Calculations on GeNiPtSi (Pm, monoclinic) (-1.5% isotropic strain within the (001) plane) with PET-OMat-S (machine-learned potential) yield a strain energy per atom of 4.691 meV per atom and an avg. in-plane stress (+ = tension) of -3.517 GPa.